Q: What does r2SCAN give for neutral antisite Ga on the Y sublattice (GaY) in tetragonal Ga7PdY2 (P-4m2, No. 115) (30-atom cell) (remark: doubtful: the cell's symmetry or starting geometry may have kept it from a lower structure)?
A: The maximum host-atom displacement is 0.125 Å.

Q: What does PBEsol+SOC give for tetragonal ScGdSb(001) surface (P4/nmm, No. 129) (8.2 Å film)?
A: The N(E) within ~0.2 eV of EF is 1.747 states/eV per atom, the largest atomic spin magnetic moment is 6.689 μB and the maximum absolute m_orb over all atomic sites is 0.237 μB.

Task: estimate the HISS result for the (010) surface of Ga2V2O7 (C2/m) (8.5 Å film).
Answer: E_vac − E_VBM 7.58 eV

Q: What does GAM give for a neutral Zr vacancy (next to 2 Bi, 3 Ga and 10 Zr) in Zr10Ga3Bi3 (P-62m) (32-atom cell)?
A: The N(E) within ~0.4 eV of EF is 0.682 states/eV per atom.

Task: estimate the PBEsol+D3(BJ) result for the (010) surface of RbHS (P21/m) (10.1 Å film).
Answer: conduction band minimum below the vacuum level 1.46 eV

Task: estimate the PET-OMAD-S (machine-learned potential) result for tetragonal Cu4Ti2ZrHfSi8 (I4mm, No. 107).
Answer: polycrystalline transverse sound velocity 3.611 km/s and θD^el 493.1 K

Task: estimate the rVV10 result for 1T-ZrS2 (P-3m1).
Answer: arithmetic mean of the Voigt and Reuss shear moduli 24.41 GPa, Hill Young's modulus EH 60.61 GPa, elastic constant C11 131.7 GPa, elastic constant C12 27.66 GPa, elastic constant C13 11.16 GPa and elastic constant C33 43.03 GPa

Q: What does HSE06 give for monoclinic Sn2Ga19P15Sb6 (Cm, No. 8) (middle pair)?
A: The theoretical maximum bandgap in the neighbourhood of the Fermi energy is 0.406 eV and the theoretical HOMO-LUMO energy gap ΔEHL is 0.406 eV.

Task: estimate the r2SCAN result for a neutral Pt vacancy in PtPdTe2Se2 (Pc) (24-atom cell).
Answer: average outward breathing displacement of the defect's nearest neighbours 0.050 Å and maximum host-atom displacement 0.177 Å

Q: What does HISS give for tetragonal Ga2Au2Y(100) surface (P4/nmm, No. 129) (8.5 Å film) (remark: doubtful: the cells may differ in a second way, such as a distortion that only some of them made, so their differences needn't come from the stated change)?
A: The work function φ is 4.02 eV.

Task: estimate the HSE06 result for vanadium substituting for Nb (next to 12 Co, 1 Nb and 3 W) in trigonal Co8WNb2Ta (P3m1, No. 156) (1 in 6).
Answer: N(E) within ~0.4 eV of EF 0.809 states/eV per atom

Q: What does HSE06 give for trigonal SnPb2STe2(11-20) surface (P3m1, No. 156) (8.8 Å film)?
A: The conduction band minimum below the vacuum level is 3.41 eV.

Q: What does B1WC give for triclinic Sn3Zr2S3Se7 (P1, No. 1) (remark: doubtful)?
A: The theoretical maximum bandgap in the neighbourhood of the Fermi energy is 0.701 eV and the theoretical HOMO-LUMO energy gap ΔEHL is 0.701 eV.

Task: estimate the r2SCAN result for hexagonal Zn3Ni2IrLa3(10-10) surface (P-62m, No. 189) (18.5 Å film).
Answer: work function φ 2.62 eV

Q: What does TPSS give for trigonal Ge2Bi2S5 (P-3m1, No. 164)?
A: The effective mass of electrons is 0.22 m_e.

Task: estimate the PBEsol result for Zr3GeSi (C2/m).
Answer: N(E) within ~0.4 eV of EF 0.698 states/eV per atom